Simulation summary

We ran HISS+SOC on rhombohedral Al$_5$In$_2$As$_5$P$_2$ (space group R3m) and found that its computed band gap is 1.7 eV.